Sr$_2$ZnO$_3$ [Pnma], point defect La$_{Sr}$, 4c (0.09, 0.25, 0.22) by HSE => transition level ε(+/0) measured from the VBM 4.27 eV, transition level ε(+/0) measured down from the CBM 0.03 eV
Au$_3$ScO$_6$ [P-1], point defect F$_{O}$, lattice site 2i, frac. coords [0.24, 0.69, 0.15] by HSE => transition level ε(+/0) measured from the VBM 1.33 eV, transition level ε(+/0) measured down from the CBM 1.21 eV
Sr$_3$Ge$_2$N$_2$(100) surface [P2$_1$/m], Ge termination above Sr by r²SCAN => mean tensile surface stress (τ$_{11}$ + τ$_{22}$)/2 0.1 N/m
NaNiF3 [Pnma], (100) surface, ending in 2 F over Na, from the bulk band edges by r²SCAN+U => ionization potential (IP) 7.91 eV